Simulation summary

crystal, functional, remark, threshold shift [V], added thickness [Å], energy per cation from its crystalline oxide [eV]
amorphous-SiO2/mostly crystalline HfO2 interface with an oxide layer of Ta and B in a 75:25 ratio, DFT-r2SCAN, a learned potential made the glass, -0.189, 3.079, 0.179
amorphous SiO2/largely crystalline HfO2 with an oxide layer of 75% Li and 25% Ca, DFT-r2SCAN, a learned potential made the glass, -0.872, 1.217, -0.686
amorphous-SiO2/mostly crystalline HfO2 interface with an oxide layer of Ac and Lu in a 75:25 ratio, DFT-r2SCAN, a learned potential made the glass, -0.499, 3.141, -0.476
a-SiO2/largely crystalline HfO2 stack with a dipole layer of PaO_x, DFT-r2SCAN, a learned potential made the glass, -0.263, 3.316, 0.226
amorphous-SiO2/mostly crystalline HfO2 interface with an oxide layer of Zr and Nd in a 75:25 ratio, DFT-r2SCAN, a learned potential made the glass, -0.208, 2.674, 0.177
amorphous-SiO2/mostly crystalline HfO2 interface with an oxide layer of Sm and Rb in a 75:25 ratio, DFT-r2SCAN, a learned potential made the glass, -0.799, 2.823, -0.586
a-SiO2/mostly crystalline HfO2 interface with a layer of Ti oxide at a coverage of 3.6×10¹⁴ cations/cm², DFT-r2SCAN, a learned potential made the glass; this method failed its lab check, -0.083, 1.296, 0.140
amorphous-SiO2/mostly crystalline HfO2 interface with an oxide layer of Ho and W in a 50:50 ratio, DFT-r2SCAN, a learned potential made the glass, -0.226, 3.403, -0.124